Simulation summary

With r2SCAN+rVV10, we obtain for Y3GaTe6 (Cmc21) a number of 5p electrons per tellurium atom in filled states of 4.5 and a band center ε_5p − E_VBM of occupied Te states of -2.21 eV.
Calculations on ordered Sn0.5Ge0.5F3 (No. 225) with DFT (r2SCAN) yield a number of 5s electrons per tin atom in filled states of 1.9, a band center ε_5s − E_VBM of occupied Sn states of -2.56 eV, a number of 5p electrons per tin atom in filled states of 0.6, a band center ε_5p − E_VBM of occupied Sn states of -4.95 eV, a number of 4s electrons per germanium atom in filled states of 0.5 and a band center ε_4s − E_VBM of occupied Ge states of -8.87 eV.